With r2SCAN shifted to the HSE06 gap, we obtain for hexagonal LaP3O9·3H2O (P-6) a zero-frequency electronic refractive index of 1.56, an ε∞ of 2.43, a 589 nm refractive index of 1.57, a birefringence Δn at long wavelengths of 0.050, a birefringence (λ = 589 nm) of 0.051 and an Abbe's number of 85.
Calculations on tetragonal AlBiTeCl4 (I-4) with r2SCAN shifted to the HSE06 gap with spin–orbit coupling yield a zero-frequency electronic refractive index of 2.23, an ε∞ of 4.98, a 589 nm refractive index of 2.47, a birefringence Δn at long wavelengths of 0.028, a birefringence (λ = 589 nm) of 0.049 and an optical absorption edge at 1 μm⁻¹ (direct transitions only) of 2.27 eV.
With r2SCAN shifted to the HSE06 gap, we obtain for triclinic Cd4Te4O14 (P-1) a zero-frequency electronic refractive index of 2.03, an ε∞ of 4.13, a 589 nm refractive index of 2.09, a birefringence Δn at long wavelengths of 0.058, a birefringence (λ = 589 nm) of 0.064 and an Abbe's number of 25.
Calculations on monoclinic Sn3RaS4 (Pm) with r2SCAN+rVV10 shifted to the HSE06 gap yield a zero-frequency electronic refractive index of 3.04, an ε∞ of 9.26, a 589 nm refractive index of 3.68, a birefringence Δn at long wavelengths of 0.237, a birefringence (λ = 589 nm) of 0.769 and an optical absorption edge at 1 μm⁻¹ (direct transitions only) of 1.33 eV.
With r2SCAN+rVV10 shifted to the HSE06 gap, we obtain for orthorhombic Rb5H4Cl (Immm) a zero-frequency electronic refractive index of 1.59, an ε∞ of 2.54, a 589 nm refractive index of 1.63, a birefringence Δn at long wavelengths of 0.008, a birefringence (λ = 589 nm) of 0.010 and an Abbe's number of 20.
With r2SCAN+rVV10 shifted to the HSE06 gap, we obtain for tetragonal AlGaCu2Te4 (I-4) a zero-frequency electronic refractive index of 3.00, an ε∞ of 9.03, a 589 nm refractive index of 3.64, a birefringence Δn at long wavelengths of 0.011, a birefringence (λ = 589 nm) of 0.039 and an optical absorption edge at 1 μm⁻¹ (direct transitions only) of 1.78 eV.
Calculations on CrNbO4 (Pbcn) with r2SCAN+U shifted to the HSE06 gap yield a zero-frequency electronic refractive index of 2.29, an ε∞ of 5.25, a 589 nm refractive index of 2.37, a birefringence Δn at long wavelengths of 0.148, a birefringence (λ = 589 nm) of 0.164 and an Abbe's number of 22.
With r2SCAN+rVV10 shifted to the HSE06 gap, we obtain for orthorhombic TlCs2Sb (Imm2) a zero-frequency electronic refractive index of 3.22, an ε∞ of 10.4, a 589 nm refractive index of 2.58, a birefringence Δn at long wavelengths of 1.073, a birefringence (λ = 589 nm) of 0.909 and an optical absorption edge at 1 μm⁻¹ (direct transitions only) of 0.89 eV.
With r2SCAN shifted to the HSE06 gap, we obtain for orthorhombic Ag2NO3Cl (Pnma) a zero-frequency electronic refractive index of 1.93, an ε∞ of 3.74, a 589 nm refractive index of 1.99, a birefringence Δn at long wavelengths of 0.140, a birefringence (λ = 589 nm) of 0.168 and an Abbe's number of 21.
With r2SCAN+U shifted to the HSE06 gap, we obtain for triclinic KMnCl3·2H2O (P-1) a zero-frequency electronic refractive index of 1.62, an ε∞ of 2.63, a 589 nm refractive index of 1.64, a birefringence Δn at long wavelengths of 0.071, a birefringence (λ = 589 nm) of 0.075 and an Abbe's number of 48.
Calculations on rhombohedral SrBaPI (R3m) with r2SCAN+rVV10 shifted to the HSE06 gap yield a zero-frequency electronic refractive index of 2.32, an ε∞ of 5.41, a 589 nm refractive index of 2.68, a birefringence Δn at long wavelengths of 0.004, a birefringence (λ = 589 nm) of 0.105 and an optical absorption edge at 1 μm⁻¹ (direct transitions only) of 2.16 eV.
Calculations on VOF3 (Pca21) with r2SCAN+rVV10 shifted to the HSE06 gap yield a zero-frequency electronic refractive index of 1.72, an ε∞ of 2.95, a 589 nm refractive index of 1.75, a birefringence Δn at long wavelengths of 0.276, a birefringence (λ = 589 nm) of 0.294 and an Abbe's number of 32.
Calculations on SrGa2P2 (P2/m) with r2SCAN shifted to the HSE06 gap yield a zero-frequency electronic refractive index of 3.17, an ε∞ of 10.1, a 589 nm refractive index of 3.74, a birefringence Δn at long wavelengths of 0.040, a birefringence (λ = 589 nm) of 0.238 and an optical absorption edge at 1 μm⁻¹ (direct transitions only) of 1.81 eV.
Calculations on trigonal PdYTeO6 (P-31c) with r2SCAN shifted to the HSE06 gap yield a zero-frequency electronic refractive index of 2.14, an ε∞ of 4.56, a 589 nm refractive index of 2.31, a birefringence Δn at long wavelengths of 0.231, a birefringence (λ = 589 nm) of 0.370 and an optical absorption edge at 1 μm⁻¹ (direct transitions only) of 2.24 eV.
With r2SCAN+rVV10 shifted to the HSE06 gap, we obtain for tetragonal CdLiFrSe2 (I-4m2) a zero-frequency electronic refractive index of 2.23, an ε∞ of 4.99, a 589 nm refractive index of 2.38, a birefringence Δn at long wavelengths of 0.036, a birefringence (λ = 589 nm) of 0.041 and an optical absorption edge at 1 μm⁻¹ (direct transitions only) of 2.53 eV.
Calculations on NaCa2IO6 (P21/c) with r2SCAN shifted to the HSE06 gap yield a zero-frequency electronic refractive index of 1.78, an ε∞ of 3.16, a 589 nm refractive index of 1.80, a birefringence Δn at long wavelengths of 0.018, a birefringence (λ = 589 nm) of 0.018 and an Abbe's number of 49.